First-principles data

Compound & Symmetry & Functional & Atomic volume [Å³/atom] \\
\hline
Sr2Ca2MgIn3 & R3m & HSE06 hybrid DFT & 31.7 \\
Y4PoTe3 & Pm-3m & HSE06 hybrid DFT & 29.5 \\
AuSnSb & R3 & MACE-MPA-0 (machine-learned potential) & 26.2 \\
Zr4PtCu & P2/m & MACE-MPA-0 (machine-learned potential) & 19.8 \\
Ti2VS4Te2 & C2/m & r²SCAN+D3(BJ) & 21.5 \\
Mg2YIn3 & Cmmm & r2SCAN meta-GGA & 23.6 \\
Ag2ZnZrSe4 & Fmm2 & SG4 & 25.5 \\
tin disulfide (SnS2) & P42/nmc & vdW-DF3-opt2 & 25.5 \\
La4CoSb2 & Cmmm & vdW-DF-cx & 28.7 \\
TiPd3Zn2 & P4/mmm & DFT (PBEsol) & 14.1 \\
Ir4Pd5 & I4/mmm & PET-OMat-S (machine-learned potential) & 14.8 \\
BeOsSi & I4mm & DFT (PBEsol) & 11.3 \\
Ba2AlInSn2H2 & Pm & MACE-MPA-0 (machine-learned potential) & 25.5 \\
ZnCdSn2S2Cl4 & C2/m & rev-vdW-DF2 & 23.6 \\
Ga3Al2P2Sb3 & R3m & DFT (PBEsol) & 25.2 \\
Hg4ZnSe4Te & Imm2 & DFT (PBEsol) & 28.7 \\